Computed values

- InAl2P2As [P63mc, #186], Ge_As, substitution level 1/8: SCAN+rVV10 (remark: doubtful: it includes the strain energy of another functional's geometry) substitution energy 1.17 eV
- Mo2S2SeTe [Pm], sheet, 4 layers: TASK (remark: doubtful) work function 3.52 eV
- Y5PtS4 [I4/mmm, #139], (100) surface, t_film = 5.9 Å: r2SCAN mean distance to the nearest neighbour 2.715 Å, distance between the film's outermost nuclei 4.101 Å, shortest distance between two atoms 2.638 Å
- Ca2RuZn6 [P-3m1]: SG4 (remark: doubtful: it includes the strain energy of another functional's geometry) energy of formation -0.15 eV per atom
- cesium vanadium trioxide [Pbcm, #57], (010) surface, t_film = 12.1 Å: HSEsol electron affinity 2.54 eV
- Y3Sc2GaN6 [Cm]: HSE06 theoretical widest gap near the Fermi level 1.684 eV, theoretical gap between filled and empty levels 1.684 eV
- Ti2MnTe6 [C2/m, #12], 2D slab, 1 ML: TM work function 4.78 eV
- β-dialuminium titanium pentaoxide, Mo_Ti, substitution level 1/6: PBEsol net spin moment of the cell 2 μB